First-principles data

Within r2SCAN, an O atom (bonded to 1 In, 1 Ga and 1 Zn; 3.08 Å from the defect) at an O vacancy holding one H (charge +1; as H on metal; the missing O was bonded to 2 In and 1 Ga; nearest metals Ga at 1.8 Å, In at 2.3 Å, In at 2.7 Å, Zn at 3.2 Å and In at 3.5 Å) in underdense amorphous InGaZnO4 of density 4.75 g/cm³ (remark: not checked against measurements; a learned potential made the glass; without the cell's charged background, about 0.2 eV higher per unit of positive charge; with the core hole its sign may differ) is found to have an initial-state O 1s binding-energy shift (relative to its element's mean in the defect-free film) of 0.61 eV and an initial-state O 1s binding-energy shift (relative to the same atom without the defect) of 0.35 eV.